crystal, system, method, remark, "min(apc, bpc, cpc) [angstrom]", middle pseudocubic lattice parameter [angstrom], pseudocubic long-axis length [angstrom]
HfO2 (Pca2₁) doped with Si at 6.25% of the cation sublattice, "coherent with the (111) plane of the polar phase at -2% biaxial strain, in its own most stable orientation, one SQS supercell (Hf30Si2O64)", r2SCAN+rVV10, not checked against measurements, 4.954, 4.981, 5.245
"Ti-doped t-Hf0.5Zr0.5O2 (P42/nmc, 37.5% Ti on cation sites)", "zero pressure, one Ti12Hf10Zr10O64 SQS", r2SCAN, "not checked against measurements; the tetragonal cell is distorted, and is tetragonal only on average", 4.957, 5.007, 5.281
P21/c monoclinic phase of Hf0.5Zr0.5O2 with In dopants on 3.12% of cation sites and Ta co-dopants on 3.12%, "zero pressure, one Hf15Zr15InTaO64 SQS", r2SCAN, not checked against measurements, 5.131, 5.200, 5.310
"Nd-doped m-HfO2 (P21/c), 18.8 cat% Nd, with 4.69% compensating O vacancies", "zero pressure, one Hf26Nd6O61 SQS", r2SCAN+rVV10, not checked against measurements, 5.186, 5.241, 5.321
"antipolar orthorhombic (Pbca) Hf0.5Zr0.5O2 with La on 6.25% of the cation sites, Ga on 6.25% of the cation sites and compensating vacancies on 3.12% of the O sites", "stress-free, one quasi-random Hf14Zr14La2Ga2O62 cell", PBEsol, not checked against measurements, 5.050, 5.113, 5.205
Sr-substituted polar orthorhombic ZrO2 with Sr on 3.12% of cation sites and 1.56% of the O sites vacant to compensate it, "coherent with the (001) plane of the polar phase at +2% biaxial strain, in its own most stable orientation, one SQS supercell (Zr31SrO63)", PBEsol, not checked against measurements, 4.997, 5.157, 5.372
Hf0.5Zr0.5O2:Ti (6.25 cat%) in the monoclinic P21/c phase, "coherent with the (001) plane of the polar phase at -3% biaxial strain, in its own most stable orientation, one SQS supercell (Hf15Zr15Ti2O64)", LDA, not checked against measurements, 4.827, 5.030, 5.335
"tetragonal P42/nmc phase of ZrO2 with La (6.25% of cation sites) and Gd (6.25% of cation sites), charge-balanced by vacancies on 3.12% of the O sublattice", "zero pressure, one Zr28La2Gd2O62 SQS", r2SCAN+rVV10, not checked against measurements, 5.146, 5.146, 5.195
"monoclinic (P21/c) ZrO2 with La on 12.5% of the cation sites and compensating vacancies on 3.12% of the O sites, with the dopants clustered on neighbouring sites", fully relaxed Zr28La4O62 supercell, r2SCAN+rVV10, not checked against measurements; a more distorted form of the stress-free monoclinic phase is lower, 5.203, 5.252, 5.383
"Ce-doped t-ZrO2 (P42/nmc, 12.5% Ce on cation sites)", "coherent with the (001) plane of the polar phase at -2% biaxial strain, in its own most stable orientation, one SQS supercell (Zr28Ce4O64)", r2SCAN, not checked against measurements, 5.021, 5.217, 5.277
"Yb:Hf0.5Zr0.5O2 in the antipolar Pbca phase, 18.8 cation% Yb, with compensating V_O on 4.69% of O sites", "zero pressure, one Hf13Zr13Yb6O61 SQS", PBEsol, not checked against measurements; a more distorted form of the stress-free antipolar phase is lower, 5.084, 5.123, 5.203
"P42/nmc-phase Hf0.5Zr0.5O2 whose cation sites are 6.25% Y and whose O sites are 1.56% vacant, the vacancies compensating the dopant", "coherent with the (111) plane of the polar phase at -2% biaxial strain, in its own most stable orientation, one SQS supercell (Hf15Zr15Y2O63)", r2SCAN+rVV10, "not checked against measurements; the tetragonal cell is distorted, and is tetragonal only on average", 5.079, 5.082, 5.195
Sc-substituted polar orthorhombic Hf0.5Zr0.5O2 with Sc on 6.25% of cation sites and 1.56% of the O sites vacant to compensate it, "coherent with the (111) plane of the polar phase at +3% biaxial strain, in its own most stable orientation, one SQS supercell (Hf15Zr15Sc2O63)", LDA, not checked against measurements, 5.055, 5.075, 5.244
"ZrO2, antipolar o-phase (Pbca), Ca on 3.12% of cation sites, 1.56% of O sites vacant for charge compensation and another 1.56% of O sites vacant without compensation", "zero pressure, one Zr31CaO62 SQS", LDA, not checked against measurements, 4.988, 5.043, 5.209
"Si-doped t-Hf0.5Zr0.5O2 (P42/nmc, 6.25% Si on cation sites)", "coherent with the (111) plane of the polar phase at 0% biaxial strain, in its own most stable orientation, one SQS supercell (Hf15Zr15Si2O64)", r2SCAN, "not checked against measurements; the tetragonal cell is distorted, and is tetragonal only on average", 5.052, 5.080, 5.269
"In,Nb co-doped antipolar orthorhombic Pbca ZrO2 with 3.12% In and 3.12% Nb on the cation sites", "zero pressure, one Zr30InNbO64 SQS", LDA, not checked against measurements, 4.983, 5.030, 5.208
ZrO2 (Pca2₁) doped with Ti at 6.25% of the cation sublattice, "coherent with the (111) plane of the polar phase at -1% biaxial strain, in its own most stable orientation, one SQS supercell (Zr30Ti2O64)", LDA, not checked against measurements, 4.974, 4.994, 5.179
tetragonal P42/nmc Hf0.5Zr0.5O2 co-doped with V on 12.5% of cation sites and N on 6.25% of anion sites, "zero pressure, one Hf14Zr14V4O60N4 SQS", PBEsol, "not checked against measurements; the tetragonal cell is distorted, and is tetragonal only on average", 5.037, 5.043, 5.219
P21/c monoclinic phase of ZrO2 with Y dopants on 6.25% of cation sites and Ta co-dopants on 6.25%, "coherent with the (001) plane of the polar phase at 0% biaxial strain, in its own most stable orientation, one SQS supercell (Zr28Y2Ta2O64)", r2SCAN+rVV10, not checked against measurements, 5.069, 5.274, 5.276
HfO2:Ti (37.5 cat%) in the monoclinic P21/c phase, "zero pressure, one Hf20Ti12O64 SQS", HSE06, not checked against measurements, 5.018, 5.048, 5.254
"P42/nmc-phase Hf0.5Zr0.5O2 whose cation sites are 6.25% Ca and whose O sites are 3.12% vacant, the vacancies compensating the dopant", "coherent with the (111) plane of the polar phase at -2% biaxial strain, in its own most stable orientation, one SQS supercell (Hf15Zr15Ca2O62)", r2SCAN, "not checked against measurements; the tetragonal cell is distorted, and is tetragonal only on average", 5.094, 5.122, 5.149
"Sn-doped t-ZrO2 (P42/nmc, 3.12% Sn on cation sites)", "zero pressure, one Zr31SnO64 SQS", PBEsol, not checked against measurements, 5.070, 5.070, 5.184
polar Pca2₁ orthorhombic Hf0.5Zr0.5O2, "coherent with the (001) plane of the polar phase at +3% biaxial strain, in its own most stable orientation, one SQS supercell (Hf16Zr16O64)", LDA, not checked against measurements, 4.894, 5.147, 5.354
monoclinic (P21/c) HfO2 with Y on 6.25% of the cation sites and compensating vacancies on 1.56% of the O sites, "clamped to the polar phase's (111) plane at +2% biaxial strain, in its own lowest orientation, one quasi-random Hf30Y2O63 cell", r2SCAN+rVV10, not checked against measurements, 4.957, 5.115, 5.311